Simulation summary

PBE0-D3(BJ)//ωB97X-D3(BJ) run on the gas-phase ligand exchange Ir(CH2CHCHCH2)Cp + Al(CH3)3 → Ir(CH2CHCHCH2)(CH3) + Al(CH3)2Cp (remark: not checked against measurements) finished: 298 K enthalpy of the transition structure for elementary step 1 of 2 on the singlet PES relative to infinitely separated reactants = 78.1 kJ/mol